Calculated properties

bare AlN(10-10), ordered monolayer of the thiol C12H10S (R-SH → RS* + H*, R = biphenyl-4-yl, H* on a surface anion), 2.59 molecules per nm², 2 per cell; rev-vdW-DF2; mean number of bonds to the surface: 1.5 per molecule; mean bond length from the molecule's S to the surface's Al: 2.27 Å; bond length from the molecule's C to the surface's Al: 2.31 Å
ZrSiO4 [I41/amd], interstitial Ge, in the lowest form on its migration path; HSE (remark: a rival form or path lies close; not checked against measurements); relaxation volume (charge 0): 14.6 Å³
a-Si₂N₂O with coverages of 1.7 nm⁻² for NH₂, 3.4 nm⁻² for OH and 3.4 nm⁻² for NH, etch step (*NH)2(*O)Si(OH) + HF(g) + H2O(g) → (*NH)2(*O)SiF + H2O(g) + H2O(g) (HF replacing OH, with H2O as the proton's relay), reacting Si: initial d(Si-O) = 1.62, 1.66 Å, d(Si-N) = 1.70, 1.73 Å, 1.62 Å bond broken, 1.18 nm² supercell; HSE06-D3(BJ)//r²SCAN+rVV10 (remark: its edge-sharing tetrahedra may be unusually reactive; one patch of a glass that a learned potential made; one site of one small amorphous model; the surface is metastable, as it has a lower form); calculated gap of the thin slab with its surface states (after the step, with any gaseous product gone): 5.19 eV; highest occupied level of the slab (after the step, with any gaseous product gone, relative to vacuum): -6.20 eV; lowest unoccupied level of the slab (after the step, with any gaseous product gone, relative to vacuum): -1.01 eV
fragmentation Ta(CH₃O)₄N(a) → Ta(CH₃O)₃N(a) + CH₃O(a) on (101̄1)-oriented ε-TaN with nitrogen termination; optB88-vdW//rev-vdW-DF2 (remark: the same calculation in rev-vdW-DF2 missed its lab check); activation barrier from the adsorbed reactant: 0.33 eV
a-In–Ga–Zn–O with cation ratio In:Ga:Zn = 2:3:1, O atom (neighbours Ga at 1.80 Å (which has 5 O), In at 2.03 Å (6 O), In at 2.11 Å (6 O); 3.92 Å from the defect) at an O vacancy (charge 0; the missing O was bonded to 1 In, 1 Ga and 2 Zn; nearest metals Ga at 1.3 Å, Zn at 1.8 Å, Zn at 1.9 Å, In at 2.4 Å and In at 3.3 Å); HSE06 on r²SCAN geometries (remark: such values missed their lab check; a learned potential made the glass; the sign means little, as η is near 1); quadrupole coupling C_Q of ¹⁷O: 4.04 MHz; field-gradient asymmetry η: 0.78
gaseous MoO2ClBr, name: bromochlorodioxomolybdenum; binary-encounter-Bethe (BEB) theory on G0W0 levels//ωB97X-D3(BJ) (remark: not checked against measurements); total electron-impact ionization cross section at 12 eV: 0.0820 Å²; total electron-impact ionization cross section at 15 eV: 1.49 Å²; total electron-impact ionization cross section at 20 eV: 4.80 Å²; total electron-impact ionization cross section at 30 eV: 9.23 Å²; total electron-impact ionization cross section at 50 eV: 13.0 Å²; total electron-impact ionization cross section at 70 eV: 14.0 Å²
wurtzite gallium(III) nitride [No. 186], magnesium–cadmium defect pair (Mg_Ga–Cd_Ga), charge -1, spin 1/2, about Cs symmetry, nucleus: Ga with 4 N at 1.91 to 1.95 Å, 1.91 Å from the atom with the most spin, mean of 2 alike; HSE; quadrupole coupling eQVzz/h of ⁶⁹Ga: 8.40 MHz; field-gradient asymmetry η: 0.60; net spin on the atom (in its Voronoi cell): -0.006 electrons; net s spin on the atom (in its PAW sphere): -0.005 electrons; net p spin on the atom (in its PAW sphere): -0.011 electrons; net d spin on the atom (in its PAW sphere): 0.008 electrons
amorphous Ga-Zn-O with Ga:Zn = 1:5, Zn atom (bonded to 4 O; 2.53 Å from the defect) at interstitial H (charge -1; as a hydroxyl; nearest metals Zn at 2.4 Å, Zn at 2.5 Å, Zn at 2.6 Å, Zn at 2.6 Å and Zn at 2.8 Å); r²SCAN (remark: not checked against measurements; a learned potential made the glass; it may ionize in a larger cell; metals trap two of the electrons, and in HSE06 such forms are almost never as stable as charge +1; includes a lasting rearrangement of the glass; without the cell's charged background, about 0.2 eV higher per unit of positive charge; with the core hole its sign may differ); initial-state Zn 1s binding-energy shift (relative to its element's mean in the defect-free film): 0.53 eV; initial-state Zn 1s binding-energy shift (relative to the same atom without the defect): 1.16 eV
aminated m-HfO₂(001) carrying 3.8 μ2-NH₂ and 3.8 μ2-OH per nm², band of the O-H stretch of hydrogen-bonded OH bonded to two Hf (the higher in wavenumber of 2 such; one mode per cell) at the reacting site after the step N-H* + HfCl4 → N-HfCl3* + HCl, 1.1 nm² supercell; GGA-PBEsol (remark: such values missed their lab check in r2SCAN+rVV10; the product may have lower forms); harmonic wavenumber: 2625 cm-1
wurtzite AlN(0001) film sandwiched between two Pt(111) electrodes under short-circuit boundary conditions, 8 cation planes thick, fcc Pt strained to fit the film, abrupt single-domain model, with 1/3 N added for each outermost cation at its top interface, polarized away from the top interface; TASK on r²SCAN+rVV10 geometries (remark: not checked against measurements; an electrode reconstructed; an electrode reconstructed in the reference capacitor); shift of the top interface's electron barrier from the stoichiometric interface's: -0.98 eV
MoH2Cp2 adsorbed on Mo(110) precovered with 1.7 (Cp) per nm², 1.75 nm² surface supercell; rev-vdW-DF2 (remark: this method missed its lab check on clean surfaces; an adsorbate's ring lies on the surface, and has nearly left its metal; an adsorbed state may be short-lived; it may split as it lands); change in adsorption energy from the clean surface (positive if weaker): 0.47 eV
silicon substituting for cobalt at the coincidence interface of B20-structure CoSi(001) with titanium (0001), one antisite atom in 1.15 nm², cells matched 6:15 at the surfaces, in-plane twist 0°, Ti strains 3.4% and -0.5%; RPBE (remark: the same calculation in r2SCAN missed its lab check; an idealized interface, with no sites tried inside the Ti; the partner has distorted; a lower, rearranged form isn't counted; the interface was relaxed in a higher electronic state; the conductor would break within itself first); Rice-Wang change in the work of separation per antisite atom (negative if embrittling) (antisite atom on the Ti fracture surface): -1.04 eV
an O vacancy with added S near the interface of amorphous HfO2 on amorphous SiO2, 1.2 Å into the amorphous HfO2 from interface 1; HSE (remark: one site in one model); net spin moment (charge state +2): 0.00 μB; length of the S atom's shortest bond, to O (charge state +2): 1.670 Å; intrinsic atomic orbital (IAO) charge of the S atom (charge state +2): 0.05 e
V_O near the orthorhombic Hf₀.₅Zr₀.₅O₂(100)/amorphous Al₂O₃ interface, z = 3.9 Å into a-Al₂O₃ (z = 0 at interface 2), bonding neighbors: 3 Al; HSE (remark: one site in one model; a nearby site is lower; a lower state of another sort isn't counted; includes a wider rearrangement of the stack; not converged with the cell's size; a lower structure may be missing; this method missed its lab check; includes rebonding); mass-weighted displacement ΔQ between the charge states (+2/0): 18.4 amu^½ Å
bare NiSi(010), in the setting Pnma, whose b is the shortest axis, C atom (bonded to 3 H and Al) of intact adsorbed AlMeCl2, coverage 0.89 per nm²; r²SCAN ΔSCF on r²SCAN+rVV10 geometries (remark: not checked against measurements; the thin slab distorts; the surface is metastable, as it has a lower form; at best metastable, as a reacted form is lower); initial-state part of the C 1s shift (relative to C bonded to 3 H and Al in gaseous AlMeCl2, after adding the adsorbate-free surface's work function): -0.45 eV
germanium (Ge) [No. 227], substitutional In on the Ge site at the 90° Shockley partial dislocation, Burgers vector 1/6⟨112⟩, line along ⟨110⟩, glide plane (111), core structure: glide set, with the double-period reconstruction, one defect per 16.1 Å of line; dielectric-dependent r²SCAN hybrid on r²SCAN geometries (remark: the same calculation in r2SCAN missed its lab check in Si; an electronic state is unsure); binding energy to the dislocation (positive if they attract, charge -1): 0.62 eV
monoclinic zirconium oxide, technetium at the zirconium position, net spin moment: 3 μB for charge 0, 2 μB for charge -1; HISS; mass-weighted displacement ΔQ between the charge states (0/-1): 1.28 amu^½ Å; largest displacement of an atom between the charge states (0/-1): 0.13 Å
hafnium zirconate (HfZrO₄) [No. 7], hydrogen–scandium defect pair (Hᵢ–Sc_Hf), polar orthorhombic phase, Hf and Zr in alternate (001) planes, charge -1, spin 1/2, about C1 symmetry, nucleus: O with 2 Hf at 2.11 to 2.27 Å and 2 Zr at 2.14 to 2.23 Å, 2.23 Å from the atom with the most spin; PBEsol on HSE06 geometries (remark: this charge is never the stable one; the sign means little, as η is near 1); quadrupole coupling eQVzz/h of ¹⁷O: -1.13 MHz
amorphous InGaZnO4 with 6.9 OH per nm², N atom (in C4H13HfN2O; bonded to 2 C and Hf) of the adsorbed product of the step O-Hf(NMe2)3* + H2O → O-Hf(NMe2)2(OH)* + HNMe2 (earlier: Hf(NMe2)4 binds at O-H and loses NMe2 as HNMe2), coverage 0.86 per nm²; r²SCAN on r²SCAN+rVV10 geometries (remark: one small patch, and a learned potential made the glass; the surface is metastable, as it has a lower form; the product may have lower forms); Bader charge of N (ground state): -1.29 e; Bader charge of N (with the core hole, counting its charge): -1.21 e; adsorbate's gain of Bader electrons with the core hole (which overstates the charge transfer): 0.19
Si₄O₅N₂/Si(001), O vacancy (charge 0; 4.2 Å into the amorphous Si4O5N2 from the interface; nearest its centre are Si at 1.3 Å, Si at 1.4 Å and O at 2.3 Å) in a stack; PBEsol on HSE06 geometries (remark: atoms' shifts narrowly missed their lab check; one small model of the interface); initial-state N 1s binding-energy shift caused by the defect (one atom 2.7 Å from the defect's centre, the lower in value of 2 sorts there): -0.01 eV; initial-state N 1s binding-energy shift caused by the defect (one atom 2.7 Å from the defect's centre, the higher in value of 2 sorts there): 0.15 eV; initial-state O 1s binding-energy shift caused by the defect (one atom 2.8 Å from the defect's centre): 0.13 eV; initial-state O 1s binding-energy shift caused by the defect (one atom 3.2 Å from the defect's centre): -0.03 eV; initial-state Si 2p binding-energy shift caused by the defect (one atom 3.4 Å from the defect's centre, the lower in value of 2 sorts there): 0.01 eV; initial-state Si 2p binding-energy shift caused by the defect (one atom 3.4 Å from the defect's centre, the higher in value of 2 sorts there): 0.11 eV
hexagonal germanium oxide, phosphorus at the germanium position, net spin moment: 1 μB for charge 0, 0 μB for charge -1; r²SCAN (remark: one charge is never the lowest (negative U); this method missed its lab check); transition level above valence band (0/-1): 3.29 eV; transition level below conduction band (0/-1): 0.92 eV
gas-phase conversion of GeCl₂I₂ to GeClI₃ via protonolysis by HI with release of HCl; ωB97M-V//ωB97X-D3(BJ); reaction enthalpy at 298 K: -7.6 kJ/mol; Gibbs energy of reaction at 100 °C and 1 bar: -4.5 kJ/mol; Gibbs energy of reaction at 200 °C and 1 bar: -3.3 kJ/mol; Gibbs energy of reaction at 300 °C and 1 bar: -2.0 kJ/mol; Gibbs energy of reaction at 400 °C and 1 bar: -0.7 kJ/mol
gaseous MoCl2(OEt), name: dichloro(ethoxo)molybdenum; binary-encounter-Bethe (BEB) theory on G0W0 levels//ωB97X-D3(BJ) (remark: not checked against measurements); peak total electron-impact ionization cross section: 19.6 Å²; electron energy at the peak of the ionization cross section: 74 eV
cassiterite (stannic oxide), nitrogen at the oxygen position, at the chemical-potential limit giving the lowest formation energy, Δμ(N) = -1.03 eV, Δμ(O) = -2.81 eV (elemental references); r²SCAN with HSE06 band edges (remark: not checked against measurements); formation energy with Fermi level at valence band top (charge +3): 1.15 eV; formation energy with Fermi level at valence band top (charge +2): 1.75 eV